First-principles data

orthorhombic SrRhNi (Imma), on the lattice of CaRhNi | GGA-PBEsol | ρ(300 K): 19 uOhm cm
tetragonal CaCoCu2O4 (P4/mmm) | GGA-PBEsol | net magnetic moment μ: 0.2 Bohr magnetons per atom
trigonal Hf3TiBi2P2 (P3m1) | rev-vdW-DF2 | computed band gap: 0.0 eV
tetragonal KRbH2F4 (I422), at 4 GPa | PBE0 | computed band gap: 10.3 eV
tetragonal LaAg2Ga2 (I4/mmm) | HSE12s | atomic volume: 21 Å³/atom
Na2YScSeS3 (Pm) | HSE | longitudinal sound speed in the polycrystalline material: 5.261 km/s | v_t (polycrystal): 3.116 km/s | Debye temperature derived from elastic moduli: 365.9 K
bixbyite In2O3 (Ia-3), -1.2% biaxial strain in the (001) plane | r²SCAN | strain energy: 3.052 meV atom⁻¹ | ⟨σ_∥⟩ (tension positive): -3.142 GPa
Ru3RhSn8 (P422) | GGA-PBEsol | longitudinal sound speed in the polycrystalline material: 4.780 km/s | v_t (polycrystal): 2.616 km/s | Debye temperature derived from elastic moduli: 324.0 K
tetragonal Ti4Pt4GeSi3 (I-42m) | OFR2 (remark: doubtful) | CBM effective mass: 0.58 m₀
orthorhombic CuAlSTe (I212121) | r²SCAN | lowest zone-centre optic mode frequency (negative when imaginary): 59.14 cm-1
hcp Au (P63/mmc), -0.5% uniaxial strain along [11-20] | r²SCAN (remark: doubtful: the k-mesh, or the interpolation on it, may be too coarse) | strain energy: 0.215 meV atom⁻¹ | uniaxial stress (+ tensile, − compressive): -0.781 GPa
trigonal Sr3SSe2 (P-3m1) | GGA-PBEsol | mean clamped-ion dielectric constant: 5.223 | directionally averaged long-wavelength refractive index: 2.285 | refractive index difference n_e − n_o: -0.003
Sn2O (P-3m1) | LDA (VWN) | electronic density of states near the Fermi level (within about 0.2 eV): 0.440 states/eV per atom | average Fermi velocity: 8.958 10⁵ m/s
BaSc2Te4 (Cccm) | PET-OMAD-S (machine-learned potential) | enthalpy of formation: -1.2 eV atom⁻¹
orthorhombic Ru2O3 (Immm) | GFN1-xTB (tight binding) | lowest zone-centre optic mode frequency (negative when imaginary): -207.2 cm-1
monoclinic Mg4PAsI2 (P2/m) | N12 | directionally averaged hole effective mass (harmonic mean): 0.298 m₀